Calculated properties

At the optB88-vdW level, Hf2NbTe2 (space group I4/mmm) shows a volume of 25.1 A^3/atom.
At the PET-OMAD-S (machine-learned potential) level, CaAl2Se4 (calcium aluminum selenide) (space group I-42m, #121) shows a volume of 27.9 A^3/atom.
According to HSE12s, In2S (indium sulfide) (space group Cmcm, #63) (-4.5% biaxial strain parallel to (001)) has a volume of 22.8 A^3/atom.
At the MS2 level, infinite-layer CuCaO2 shows a volume of 11.7 A^3/atom.